{"formula": "gas-phase reaction GaMe2(NSi2H6) → GaMe2 + NSi2H6", "case": "NSi2H6: disilylamido", "xc": "ωB97M-V//PBE0-D3(BJ)", "remark": "not checked against measurements", "ΔH_diss(298 K) of the bond [kJ mol⁻¹]": 418.6, "reaction Gibbs energy, Δ_rG, at T = 298 K and p = 1 bar [kJ mol⁻¹]": 362, "reaction Gibbs energy, Δ_rG, at T = 500 K and p = 1 bar [kJ mol⁻¹]": 323, "reaction Gibbs energy, Δ_rG, at T = 700 K and p = 1 bar [kJ mol⁻¹]": 285}
{"formula": "gas-phase reaction Ti(NMe2)3(OH) → Ti(NMe2)3 + OH", "xc": "PBE0-D3(BJ)", "remark": "not checked against measurements", "ΔH_diss(298 K) of the bond [kJ mol⁻¹]": 468.8, "ΔS_rxn at 298 K and 1 bar [J/(mol K)]": 139}
{"formula": "gas-phase reaction ZnClI → ZnI + Cl", "xc": "ωB97M-V//PBE0-D3(BJ)", "ΔH_diss(298 K) of the bond [kJ mol⁻¹]": 423.6, "reaction Gibbs energy, Δ_rG, at T = 298 K and p = 1 bar [kJ mol⁻¹]": 384, "reaction Gibbs energy, Δ_rG, at T = 500 K and p = 1 bar [kJ mol⁻¹]": 357, "reaction Gibbs energy, Δ_rG, at T = 700 K and p = 1 bar [kJ mol⁻¹]": 329}
{"formula": "gas-phase reaction GaH2(CF3) → GaH2 + CF3", "xc": "r²SCAN-D4//PBE0-D3(BJ)", "remark": "not checked against measurements", "ΔH_diss(298 K) of the bond [kJ mol⁻¹]": 284.3}
{"formula": "gas-phase reaction NbCl5(SMe2) → NbCl5 + Me2S", "xc": "PBE0-D3(BJ)", "remark": "not checked against measurements", "ΔH_diss(298 K) of the bond [kJ mol⁻¹]": 85.7, "ΔS_rxn at 298 K and 1 bar [J/(mol K)]": 162}
{"formula": "gas-phase reaction Cu(hfac)2(OMe2) → Cu(hfac)2 + Me2O", "case": "hfac: hexafluoroacetylacetonato", "xc": "r²SCAN-D4//PBE0-D3(BJ)", "remark": "this method missed its lab check", "ΔH_diss(298 K) of the bond [kJ mol⁻¹]": 51.2}
{"formula": "the gas-phase reaction Cu(iPr-amd) → Cu + iPr-amd", "case": "iPr-amd: N,N'-diisopropylacetamidinato", "xc": "PBE0-D3(BJ)", "remark": "not checked against measurements", "ΔH_diss(298 K) of the bond [kJ mol⁻¹]": 247.7, "ΔS_rxn at 298 K and 1 bar [J/(mol K)]": 133}
{"formula": "gas-phase reaction HfF4(NMe3) → HfF4 + NMe3", "xc": "ωB97M(2)//PBE0-D3(BJ)", "remark": "not checked against measurements", "ΔH_diss(298 K) of the bond [kJ mol⁻¹]": 122.1}
{"formula": "gas-phase reaction ScF3 → ScF2 + F", "xc": "PBE0-D3(BJ)", "remark": "not checked against measurements", "ΔH_diss(298 K) of the bond [kJ mol⁻¹]": 642.5, "ΔS_rxn at 298 K and 1 bar [J/(mol K)]": 137}
{"formula": "gas-phase reaction Zr(MeCp)(OEt)3 → Zr(MeCp)(OEt)2 + OEt", "xc": "r²SCAN-D4//PBE0-D3(BJ)", "remark": "not checked against measurements", "ΔH_diss(298 K) of the bond [kJ mol⁻¹]": 423.5}
{"formula": "gas-phase reaction PtI3 → PtI2 + I", "xc": "CCSD(T)//PBE0-D3(BJ)", "remark": "not checked against measurements; spin-orbit coupling is treated only roughly; a large T1 diagnostic; the program warned about an electronic state", "ΔH_diss(298 K) of the bond [kJ mol⁻¹]": 151.0}
{"formula": "gas-phase reaction ZnCl(NiPr2) → ZnCl + NiPr2", "xc": "ωB97M-V//PBE0-D3(BJ)", "remark": "not checked against measurements; unsure, as CCSD(T) disagrees", "ΔH_diss(298 K) of the bond [kJ mol⁻¹]": 292.9, "reaction Gibbs energy, Δ_rG, at T = 298 K and p = 1 bar [kJ mol⁻¹]": 244, "reaction Gibbs energy, Δ_rG, at T = 500 K and p = 1 bar [kJ mol⁻¹]": 209, "reaction Gibbs energy, Δ_rG, at T = 700 K and p = 1 bar [kJ mol⁻¹]": 174}
{"formula": "gas-phase reaction NiCl2(OH2) → NiCl2 + H2O", "xc": "ωB97M(2)//PBE0-D3(BJ)", "remark": "this method missed its lab check", "ΔH_diss(298 K) of the bond [kJ mol⁻¹]": 74.4}
{"formula": "gas-phase reaction BEtCl2 → BEtCl + Cl", "xc": "ωB97M(2)//PBE0-D3(BJ)", "remark": "not checked against measurements", "ΔH_diss(298 K) of the bond [kJ mol⁻¹]": 511.6}
{"formula": "gas-phase reaction TaF5(AsH3) → TaF5 + AsH3", "xc": "r²SCAN-D4//PBE0-D3(BJ)", "remark": "not checked against measurements", "ΔH_diss(298 K) of the bond [kJ mol⁻¹]": 38.7}
{"formula": "the gas-phase reaction TaEt5 → TaEt4 + Et", "xc": "ωB97M-V//PBE0-D3(BJ)", "ΔH_diss(298 K) of the bond [kJ mol⁻¹]": 222.2, "reaction Gibbs energy, Δ_rG, at T = 298 K and p = 1 bar [kJ mol⁻¹]": 151, "reaction Gibbs energy, Δ_rG, at T = 500 K and p = 1 bar [kJ mol⁻¹]": 107, "reaction Gibbs energy, Δ_rG, at T = 700 K and p = 1 bar [kJ mol⁻¹]": 64}
{"formula": "the gas-phase reaction Rh(MeCp)(cod) → Rh(cod) + MeCp", "case": "cod: 1,5-cyclooctadiene", "xc": "CCSD(T)//PBE0-D3(BJ)", "remark": "not checked against measurements", "ΔH_diss(298 K) of the bond [kJ mol⁻¹]": 413.6}
{"formula": "the gas-phase reaction WF → W + F", "xc": "ωB97M(2)//PBE0-D3(BJ)", "remark": "a ground state's spin is unsure", "ΔH_diss(298 K) of the bond [kJ mol⁻¹]": 526.7}
{"formula": "the gas-phase reaction IrCp(CO)(NMe3) → IrCp(NMe3) + CO", "xc": "PBE0-D3(BJ)", "remark": "not checked against measurements; a species has a lower, rearranged form", "ΔH_diss(298 K) of the bond [kJ mol⁻¹]": 292.9, "ΔS_rxn at 298 K and 1 bar [J/(mol K)]": 175}
{"formula": "gas-phase reaction HfH(NMe2)3 → HfH(NMe2)2 + NMe2", "xc": "PBE0-D3(BJ)", "remark": "not checked against measurements", "ΔH_diss(298 K) of the bond [kJ mol⁻¹]": 393.3, "ΔS_rxn at 298 K and 1 bar [J/(mol K)]": 197}
{"formula": "the gas-phase reaction Ti(NMe2)4(NCMe) → Ti(NMe2)4 + MeCN", "case": "NCMe: acetonitrile", "xc": "ωB97M(2)//PBE0-D3(BJ)", "remark": "not checked against measurements; a ligand is only loosely held", "ΔH_diss(298 K) of the bond [kJ mol⁻¹]": 18.9}
{"formula": "the gas-phase reaction NbCl4(NHtBu) → NbCl4 + NHtBu", "xc": "r²SCAN-D4//PBE0-D3(BJ)", "remark": "not checked against measurements", "ΔH_diss(298 K) of the bond [kJ mol⁻¹]": 256.5}
{"formula": "gas-phase reaction TeMe(NMe2) → TeMe + NMe2", "xc": "r²SCAN-D4//PBE0-D3(BJ)", "remark": "not checked against measurements; spin-orbit coupling is treated only roughly", "ΔH_diss(298 K) of the bond [kJ mol⁻¹]": 147.7}
{"formula": "gas-phase reaction Pt(allyl)2 → Pt(allyl) + allyl", "xc": "r²SCAN-D4//PBE0-D3(BJ)", "remark": "not checked against measurements", "ΔH_diss(298 K) of the bond [kJ mol⁻¹]": 373.4}